Calculated properties

## (110)-oriented Mg₄Ca₅Sr surface (P4/mmm), 8.4-Å-thick slab
SevenNet-l3i5 (machine-learned potential) results
E_surf: 0.3 J m-2

## Zr6BI12 (R-3), Nb substituting for Zr, 1 in 12
DFT-HSE06 results
remark: doubtful: the average over energy may be far from the value at the Fermi level itself, and can even change the other way
density of electronic states g(E) within roughly 0.4 eV on either side of the Fermi level: 0.135 states/eV per atom

## NiCo₂B (C2), iron replacing nickel (Fe_{Ni}), 1/8 substitution
PBEsol+DMFT results
long-time d-shell moment in the paramagnet (maximum over sites): 1.425 Bohr magnetons
largest instantaneous d-shell magnetic moment: 2.165 Bohr magnetons

## NiSrGe₂ (Cmcm)
N12 results
remark: doubtful: it includes the strain energy of another functional's geometry
formation energy per atom: -0.5 eV per atom